First-principles data

When Hf3WCo2 intermetallic (P4/mmm) is calculated with r²SCAN, the total magnetic moment per atom is 0.3 μ_B/atom.

When Mn5O8 (R-3m) is calculated with r2SCAN+U, the total magnetic moment per atom is 0.7 μ_B/atom.